Q: What does rVV10 give for an ultrathin sheet of PbZnO2 (space group P4mm) (3-layer slab) (remark: doubtful)?
A: The electron affinity is 4.55 eV.

Task: estimate the PBE result for In4SbAs3 (space group I-42m).
Answer: density 6.768 g/cm³, mean distance to the nearest neighbour 2.874 Å, lattice constant a 7.925 Å, lattice constant c 6.296 Å, mean distance from Sb to its 6 nearest neighbours 3.090 Å and mean distance from As to its 6 nearest neighbours 2.959 Å

Task: estimate the PBE+D3(BJ) result for an ultrathin sheet of HfZrSe2Te2 (space group C2/m) (2-layer slab).
Answer: density of states within about 0.2 eV of the Fermi level 0.189 states/eV per atom

Q: What does PBEsol give for the delafossite PdCoO2 (11-20) surface (5.6 Å thick film)?
A: The density of states within about 0.2 eV of the Fermi level is 0.697 states/eV per atom.

Task: estimate the LDA result for AsN (space group Cmc21).
Answer: energy of formation 0.16 eV per atom

Task: estimate the PBE result for Pb substituting for Bi in rhombohedral BiFeO3 (space group R3c) (1 in 6).
Answer: net spin moment of the cell 1 μB and largest spin moment on one atom 3.875 μB

Q: What does MACE-MPA-0 (machine-learned potential) give for Ru2RhAl3 (space group P-3m1)?
A: The energy of formation is -0.85 eV per atom.

Q: What does r2SCAN give for a neutral Se-on-S antisite (SeS) (next to 1 Cd and 3 Hg) in Cd4Hg2S3Se3 (space group P3m1) (cell size N_atoms = 36)?
A: The mean outward shift of the defect site's first shell of neighbours is 0.085 Å and the largest shift of a host atom is 0.100 Å.

Q: What does PBE give for the TiAs (11-20) surface (space group P63/mmc) (3.6 Å thick film)?
A: The density of states within about 0.4 eV of the Fermi level is 0.671 states/eV per atom.

Task: estimate the r2SCAN result for the Li3In (100) surface (space group I4/mmm) (4.2 Å thick film) (remark: doubtful: it includes the strain energy of another functional's geometry).
Answer: surface energy 0.58 J/m²

Q: What does PBE+D3(BJ) give for the HP3-SiS2 (110) surface (6.0 Å thick film)?
A: The electron affinity is 4.47 eV.

Task: estimate the PET-MAD-S 1.6 (machine-learned potential) result for SnPbSi3Ge5 (space group P1).
Answer: energy of formation 0.09 eV per atom

Task: estimate the PBE result for the (100) surface of InAlN2 (space group Pna21) (11.5 Å film).
Answer: electron affinity 4.32 eV

Q: What does r2SCAN give for WPN (space group P3m1)?
A: The volume is 12.3 Å³ per atom.

Task: estimate the SCAN result for MgZn3O4 (space group Amm2).
Answer: hole mass (harmonic mean over directions) 0.720 m_e

Q: What does PW91 give for a neutral As-on-Sb antisite (AsSb) (site 1 of 3) in In5GaAs3Sb3 (space group Pm) (relative to the pure elements, supercell of 24 atoms) (remark: doubtful: it includes the strain energy of another functional's geometry)?
A: The defect formation energy is -0.53 eV.